First-principles data

Q: What does rev-vdW-DF2 + harmonic transition-state theory give for near-surface diffusion of atomic N into the Ru(101̄1) slab (weakest-bound atom of a 4.5 atoms/nm² N adlayer (3 per supercell), from its preferred adsorption site to its preferred subsurface site in the top 2.15 Å, others still adsorbed) (remark: not checked against measurements)?
A: The rate constant at 200 °C expressed as log₁₀(k/s⁻¹) is -5.5, the rate constant at 300 °C expressed as log₁₀(k/s⁻¹) is -2.2 and the rate constant at 400 °C expressed as log₁₀(k/s⁻¹) is 0.0.

Q: What does RPBE + harmonic transition-state theory on rescaled rev-vdW-DF2 geometries and vibrations give for F diffusion from a deeper to a shallower site at Si/Ti-terminated Ti₅Si₃(0001) (least strongly bound atom of the F adlayer (4.2 nm⁻², 2 per cell), from its lowest-energy site within 2.15 Å below the surface to its lowest-energy adsorption site, other adatoms remaining on the surface) (remark: not checked against measurements; run without spin, though it may be magnetic; the saddle leads to a state with another adatom moved)?
A: The rate constant at 200 °C expressed as log₁₀(k/s⁻¹) is 6.9, the rate constant at 300 °C expressed as log₁₀(k/s⁻¹) is 7.9 and the rate constant at 400 °C expressed as log₁₀(k/s⁻¹) is 8.6.

Q: What does rev-vdW-DF2 + harmonic transition-state theory give for N out-diffusion at the Mo(100) surface (5.0 at./nm² of adsorbed N (4 per simulation cell), weakest-bound atom migrating from the deeper (2.15–4.3 Å) to the shallower (≤ 2.15 Å) subsurface region, most stable site in each, others as surface spectators) (remark: not checked against measurements)?
A: The rate constant at 200 °C expressed as log₁₀(k/s⁻¹) is -8.7, the rate constant at 300 °C expressed as log₁₀(k/s⁻¹) is -4.9 and the rate constant at 400 °C expressed as log₁₀(k/s⁻¹) is -2.3.

Q: What does rev-vdW-DF2 + harmonic transition-state theory give for outward hopping of H at the Al termination of NiAl(100) (H coverage 1.5 atoms/nm², from the most stable site at 2.15–4.3 Å depth to the most stable subsurface site up to 2.15 Å deep, tunneling neglected) (remark: not checked against measurements)?
A: The rate constant at 200 °C expressed as log₁₀(k/s⁻¹) is 8.7, the rate constant at 300 °C expressed as log₁₀(k/s⁻¹) is 9.5 and the rate constant at 400 °C expressed as log₁₀(k/s⁻¹) is 10.0.

Task: estimate the BEEF-vdW + harmonic transition-state theory on rescaled rev-vdW-DF2 geometries and vibrations result for inward diffusion of H at the ferromagnetic Co(0001) surface (weakest-bound H, 10.5/nm² coverage (5 per cell), rest still adsorbed on the surface, transfer from the most stable site 0–2.15 Å deep to the most stable site 2.15–4.3 Å deep, no tunneling correction) (remark: not checked against measurements).
Answer: rate constant at 200 °C expressed as log₁₀(k/s⁻¹) 6.5, rate constant at 300 °C expressed as log₁₀(k/s⁻¹) 7.6 and rate constant at 400 °C expressed as log₁₀(k/s⁻¹) 8.5

Q: What does transition-state theory on r²SCAN+rVV10 give for the reaction W-O + H2 → W-H + H-O of one molecule with one W-O bond in non-crystalline WO₃ (typical site: r(W–O) = 1.69 Å, attacked W bonded to 5 O, leaving O bonded to 1 W) (remark: not checked against measurements; a learned potential made the glass; its cells are open ones, with large voids; may be several orders of magnitude too high; the search is unsure in glasses with a metal; reducing the cations instead may be far more favourable; the attacked bond doesn't fully break; no tunnelling or back reaction)?
A: The log10 of the first-order rate constant in s⁻¹ at 25 °C for a molecule adjacent to the bond is -19.8 and the decadic logarithm of the rate in s⁻¹, normalised per bond, with the dissolved molecules in equilibrium with 1 bar of gas at 25 °C is -23.6.

Task: estimate the RPBE + harmonic transition-state theory on rescaled rev-vdW-DF2 geometries and vibrations result for inward migration of boron at the stepped (211) surface of rhodium (1.4 × 10¹⁴ B atoms/cm², from the preferred adsorption site to the preferred site up to 2.15 Å below the surface) (remark: not checked against measurements).
Answer: rate constant at 200 °C expressed as log₁₀(k/s⁻¹) 2.3, rate constant at 300 °C expressed as log₁₀(k/s⁻¹) 4.2 and rate constant at 400 °C expressed as log₁₀(k/s⁻¹) 5.5

Q: What does transition-state theory on r²SCAN+rVV10 give for the reaction Ga-O + NH3 → Ga-NH2 + H-O of one molecule with one Ga-O bond in amorphous InGaZnO4 (at one 1.91 Å bond picked for a low transition state, with the attacked Ga bonded to 5 O, and the leaving O to 2 Ga and 1 In at angles of 104° and 105° to the bond) (remark: not checked against measurements; a learned potential made the glass; other bonds change too; may be several orders of magnitude too high; the search is unsure in glasses with a metal; includes the molecule's move from another atom, where it may react more easily; rough, as the saddle's unstable mode wasn't resolved; no tunnelling or back reaction)?
A: The log10 of the first-order rate constant in s⁻¹ at 25 °C for a molecule adjacent to the bond is -4.1.

Task: estimate the transition-state theory on r²SCAN+rVV10 result for the reaction Si-N + CH3OH → Si-OCH3 + H-N of one molecule with one Si-N bond in non-crystalline SiOCN with 11 atom % H (represented by Si₄₀O₄₀N₁₈C₁₀H₁₄) (cleavage of one typical 1.72 Å bond between the attacked Si (bonded to 2 O, 2 N) and N (bonded to 3 Si, at 122° and 127° to the cleaved bond)) (remark: not checked against measurements; the glass is a bond-switching model; other bonds change too; may be several orders of magnitude too high; the attacked bond doesn't fully break; no tunnelling or back reaction).
Answer: log10 of the first-order rate constant in s⁻¹ at 25 °C for a molecule adjacent to the bond -30.5 and decadic logarithm of the rate in s⁻¹, normalised per bond, with the dissolved molecules in equilibrium with 1 bar of gas at 25 °C -37.1

Q: What does RPBE + harmonic transition-state theory on rescaled rev-vdW-DF2 geometries and vibrations give for P diffusion into the Si/Ti-terminated TiSi(210) surface (axes b < c < a, 1.0 P atoms/nm², from its most stable site on the surface to that up to 2.15 Å deep) (remark: not checked against measurements; a lower route may have been missed; the saddle leads to a state with a displaced host atom)?
A: The rate constant at 200 °C expressed as log₁₀(k/s⁻¹) is -18.5, the rate constant at 300 °C expressed as log₁₀(k/s⁻¹) is -13.1 and the rate constant at 400 °C expressed as log₁₀(k/s⁻¹) is -9.3.

Q: What does transition-state theory on r²SCAN+rVV10 give for the reaction Mg-O + NH3 → Mg-NH2 + H-O of one molecule with one Mg-O bond in non-crystalline CaMgSi₂O₆ (at one 2.1 Å bond picked for a low transition state, with the attacked Mg bonded to 5 O, and the leaving O to 1 Si, 2 Mg and 1 Ca at angles of 94°, 96° and 163° to the bond) (remark: not checked against measurements; a learned potential made the glass; other bonds change too; the search is unsure in glasses with a metal; no tunnelling or back reaction)?
A: The log10 of the first-order rate constant in s⁻¹ at 400 °C for a molecule adjacent to the bond is 4.0, the decadic logarithm of the rate in s⁻¹, normalised per bond, with the dissolved molecules in equilibrium with 1 bar of gas at 400 °C is -1.6, the log10 of the first-order rate constant in s⁻¹ at 900 °C for a molecule adjacent to the bond is 7.8 and the decadic logarithm of the rate in s⁻¹, normalised per bond, with the dissolved molecules in equilibrium with 1 bar of gas at 900 °C is 1.2.

Q: What does rev-vdW-DF2 + harmonic transition-state theory give for F out-diffusion at the Cu(100) surface (θ = 1.7 F atoms nm⁻², segregation from the preferred site 2.15–4.3 Å deep to the preferred surface site) (remark: not checked against measurements; a lower route may have been missed; the saddle leads to a state with a displaced host atom)?
A: The rate constant at 200 °C expressed as log₁₀(k/s⁻¹) is 12.8, the rate constant at 300 °C expressed as log₁₀(k/s⁻¹) is 12.8 and the rate constant at 400 °C expressed as log₁₀(k/s⁻¹) is 12.9.